Calculated properties

tetragonal LaAu2GaSi (lanthanum gold gallium silicide) (P4/nmm, No. 129), (100) face, thickness t = 4.3 Å by HSE06 → density of states within about 0.2 eV of the Fermi energy 0.610 states/eV per atom
HfTiNi2Cu2In2 (P-4m2) by optPBE-vdW → density of states within about 0.4 eV of the Fermi energy 0.492 states/eV per atom
monoclinic HfTi5V2N4 (hafnium titanium vanadium nitride) (Pm, No. 6) by PBEsol → ΔH_f -1.33 eV atom⁻¹
CsKSnF6 (C2) by LDA → computed E_g 5.26 eV
monoclinic Y-Cu-Ga compound Y2Cu2Ga (C2/c, No. 15), (010) face, thickness t = 5.4 Å by HSE06 (remark: doubtful: it includes the strain energy of another functional's geometry) → surface energy σ 1.28 J/m^2
tetragonal Hf-Pd-Cu compound Hf2PdCu (P4/mmm, No. 123), (110) face, thickness t = 6.9 Å by PBEsol → surface energy σ 1.90 J/m^2
cubic V4AlSe8 (vanadium aluminum selenide) (F-43m, No. 216), Mo_V center, substitution level 1/8 by r2SCAN (remark: doubtful: the cells may be in different spin or electronic states, so their differences needn't come from the stated change) → density of states within about 0.4 eV of the Fermi energy 0.229 states/eV per atom, spin polarization near E_F 33.06 %, total spin magnetic moment of the cell 10.93 μB, maximum atom-resolved spin moment 1.840 μB
orthorhombic YSO (Cmce, No. 64), (110) face, thickness t = 5.1 Å by SCAN+rVV10 → ionization potential (IP) 4.99 eV
rhombohedral tin sesquiselenide (Sn2Se3) (R-3m, No. 166), Sn_i^0 center, in the tin-rich limit, using a cell of 35 atoms by r2SCAN+D3(BJ) → E_f 1.08 eV
tetragonal Ru-Ir-Zn compound Ru2Ir3Zn (P4/mmm, No. 123), (110) face, thickness t = 7.6 Å by LDA → work function φ 4.97 eV
Cu2Al3 (P-3m1), (11-20) surface, 4.1 Å film by r2SCAN+D4 → computed E_g 0.00 eV
Ga4AlN3P2 (C2), (100) surface, 15.4 Å film by PBEsol+D3 → ionization potential (IP) 5.41 eV
Ru3WNi2Cu2Al8 (Fmmm) by PBEsol → ΔH_f -0.43 eV atom⁻¹
Ti2AgAu3Ga2 (P4mm) by r2SCAN → density of states within about 0.4 eV of the Fermi energy 0.511 states/eV per atom, spin polarization near E_F 14.39 %, maximum atom-resolved spin moment 0.923 μB, E_mix (ref. TiAu2Ga and TiAg2Ga, both P4/mmm) -9.311 meV/atom
cubic Ru-Ni compound RuNi7 (Fm-3m, No. 225), Mn_Ru center, substitution level 1/4 by r2SCAN → density of states within about 0.4 eV of the Fermi energy 1.002 states/eV per atom, spin polarization near E_F -61.65 %, total spin magnetic moment of the cell 29.99 μB, maximum atom-resolved spin moment 3.655 μB
orthorhombic Mn-Fe-Pt-Ni compound Mn3FePt2Ni6 (Pmm2, No. 25), Mn_Ni^0 center (site 3 of 3), 24 atoms per supercell, pure elements as reference by r2SCAN (remark: doubtful) → E_f 0.34 eV
Ti2CoGa3 (P63/mmc) by PBEsol+DMFT → computed E_g 0.00 eV
orthorhombic CuSbTe (Pnma, No. 62), (110) face, thickness t = 8.2 Å by HSE06 → ionization potential (IP) 5.21 eV
monoclinic Zr-Nb-Ir compound ZrNbIr10 (C2/m, No. 12) by MACE-MPA-0 (machine-learned potential) → ΔH_f -0.37 eV atom⁻¹
tetragonal FePdP (iron palladium phosphide) (P4/nmm, No. 129), (100) face, thickness t = 5.4 Å by HSE06 (remark: doubtful: it includes the strain energy of another functional's geometry) → surface energy σ 0.35 J/m^2
ScZrRuGa (P4mm), Ti substituting for Sc, 1 in 8 by r2SCAN → a 3.252 Å, c lattice constant 6.664 Å, ⟨d_NN⟩ (dopant site, 14-fold coordination) 2.980 Å, volume change per atom -0.934 %
monoclinic Ga5AlN6 (gallium aluminum nitride) (Pm, No. 6), O_i^0 center, 24-atom simulation cell by r2SCAN → computed largest eigenvalue gap in the neighborhood of the Fermi level 2.341 eV, computed energy of the lowest unoccupied state relative to the highest occupied state 2.341 eV
tetragonal Ca-Sc-Pd compound CaSc2Pd2 (P4/mbm, No. 127), (100) face, thickness t = 11.7 Å by r2SCAN → ⟨d_NN⟩ 2.739 Å, height difference between the highest and lowest nuclei in the film 9.754 Å, minimum interatomic distance 2.638 Å
L21 ScCu2Al, (110) face, thickness t = 6.5 Å by PBEsol → density of states within about 0.2 eV of the Fermi energy 0.588 states/eV per atom